Crystal  Space group  Method  Remark  Result
AgIrSbO6  P-31c  r²SCAN  -  electrons per atom (filled shells, Ag 4d) 9.6; band centre from the Fermi level (filled shells, Ag 4d) -2.18 eV; electrons per atom (filled shells, Ir 5d) 6.2; band centre from the Fermi level (filled shells, Ir 5d) -4.85 eV; electrons per atom (filled shells, Sb 5s) 0.8; band centre from the Fermi level (filled shells, Sb 5s) -8.69 eV
Ba2Pt6GeSb  R-3m  r²SCAN  -  nearest neighbours (Pt–Ge) 2.49 Å; nearest neighbours (Pt–Sb) 2.57 Å; nearest neighbours (Ba–Pt) 3.25 Å
Zn2Ag3Sr3  Cmcm, orthorhombic  r²SCAN  -  states at the Fermi level per eV per atom of its element (Sr 4d) 0.69; states at the Fermi level per eV per atom of its element (Ag 4d) 0.029; states at the Fermi level per eV per atom of its element (Zn 3d) 0.005
PtIrSc2  P4/mmm, tetragonal  r²SCAN  -  interband ε2 (0.5 eV) 71; interband ε2 (0.75 eV) 32; interband ε2 (1 eV) 17; interband ε2 (1.25 eV) 14; interband ε2 (1.5 eV) 13; interband ε2 (2 eV) 8.8
MnTa3  Immm, orthorhombic  r²SCAN  -  states at Fermi level with spin-orbit coupling 0.66 per eV per atom; cohesive energy with spin-orbit coupling 6.43 eV/atom
Ca3Pd2P3  Cmcm  r²SCAN  -  elastic constant (C44) 43.7 GPa; elastic constant (C55) 48.6 GPa; elastic constant (C66) 34.8 GPa
UPb3Na2Te6  C2/m, monoclinic  r2SCAN+rVV10 shifted to the HSE06 gap  -  refractive index at long wavelengths 3.11; electronic permittivity 9.69; refractive index at 589 nm 3.67; birefringence at long wavelengths 0.151; birefringence at 589 nm 0.283; onset of direct absorption at 1 per μm 1.57 eV
Ni4MnGe  C2/m, monoclinic  r²SCAN  metallic, and in good metals electrons carry most of the heat  bulk over shear modulus 2.55; longitudinal sound speed 5.68 km/s; transverse sound speed 2.88 km/s; mean sound speed 3.23 km/s; Debye temperature 428 K; minimum lattice thermal conductivity 1.3 W/(m K)